Calculated properties

compound & space group & system & lab value & method & result \\
\hline
LaBiO4 & C2/c, #15 & - & - & HSE06 & calculated minimum direct band gap 2.662 eV \\
tetragonal perovskite BTO & - & [100], [001] shear strain component = +1.8% & unstrained BaTiO3 (tetragonal, P4mm): smallest direct gap = 3.13 eV (single crystal, 298 K, from k^2 extrapolation, optical absorption edge) & MN15 & calculated minimum direct band gap 5.649 eV; optical transition energy (median) 10.74 eV \\